Calculated properties

Crystal & System & Method & Bader atomic charge q(Co) in the electronic ground state [e] & Bader charge on core-ionised Co, counting the hole's positive charge [e] & Local spin magnetic moment on Co in the ground state [Bohr magnetons] & Local spin moment of Co in the presence of the core hole [Bohr magnetons] \\
\hline
bare Co(0001) & surface Co atom (bonded to 9 Co, and to Cl of the adsorbate; 0.1 Å above the adsorbate-free surface's top heavy atom; one of 4 alike) beside intact adsorbed HfCp2Cl2, coverage 1.19 per nm² & r2SCAN on r2SCAN+rVV10 geometries & 0.07 & -0.03 & 1.85 & 0.51 \\